Computed values

Cl-covered Al(100) at a coverage of 12.6 Cl atoms/nm², starting from the clean surface, removal of one surface atom as AlCl(g), 1.27 nm² cell
functional: RPBE//r2SCAN+rVV10
remark: not checked against measurements; a rebuilt layer, which a real surface needn't reach; an upper bound
ΔE$_{removal}$ at the most favorable site found, with any ligands drawn from the surface: 0.94 eV

orthorhombic CaNiIn$_4$ in Cmcm, orthorhombic, r2SCAN structure, axes a < c < b
functional: DFT-HSE06
average Fermi velocity: 10.0 ×10⁵ m/s